Computed values

With vdW-DF2, we obtain for tetragonal strontium molybdate(VI) (at 16 GPa) a computed band gap Eg of 3.5 eV.